Q: What does HSE06+D3 give for trigonal Sb2Te3 (space group P-3m1) (+3% uniaxial strain along [1-100], other dimensions held)?
A: The mean NN distance is 3.019 Å, the min. Te–1NN distance is 2.983 Å and the distance from Te to its farthest first-shell neighbor is 3.163 Å.